P6/mmm YCo5(0001) on Cmcm TiSi2(010) / r2SCAN+rVV10 / work of separation 4.68 J/m2 / shortest distance across the interface 2.24 Å / ΔΦ (YCo5 relative to TiSi2) -0.86 eV
P213 PdGa(100) on Cmcm InI(010) / r2SCAN+rVV10 / shortest distance across the interface 2.62 Å / interface dipole (ID) 0.68 eV